DFT results

PBEsol (partly with r2SCAN force constants) + T-matrix and Boltzmann transport predicts that C-site Fe (Fe_C) in 4H-carborundum (4H polytype, quasi-cubic (k) C site, charge +2, 2 unpaired electrons, Fe relaxed off the site, no free-carrier scattering, 1e20 defects/cm³, averaged over directions) (remark: the same calculation in r2SCAN missed its lab check on dopants that give free carriers; the defect's scattering is probably a little low; leaves out scattering by the defect's spin or reorientation; may not be converged in the phonon mesh; from a small supercell, whose images affect the defect strongly; rough, as it relaxed to another structure than r2SCAN's; that move may be an artifact of one k-point; sensitive to a small gap between the defect's levels) has a lattice thermal conductivity at 300 K with defect scattering from force-constant changes only of 132 W/m·K.